First-principles data

Calculations on MoNi2Pt6 [C2/m, No. 12] with r2SCAN meta-GGA yield an average QTAIM atomic volume of Mo of 12.1 Å³, an average QTAIM atomic volume of Ni of 10.3 Å³ and an average QTAIM atomic volume of Pt of 15.9 Å³.